Calculated properties

| compound | space group | system | functional | distance from the O atom to its nearest neighbour, Ge (charge 0) [Å] | displacement of the O atom from the lattice site (charge 0) [Å] | distance from the O atom to its nearest neighbour, Ge (charge -2) [Å] | displacement of the O atom from the lattice site (charge -2) [Å] |
|---|---|---|---|---|---|---|---|
| cristobalite-like germanium(IV) selenide | #122 | O on the Se site (OSe) | DD-RSH-CAM | 1.77 | 0.80 | 1.76 | 0.76 |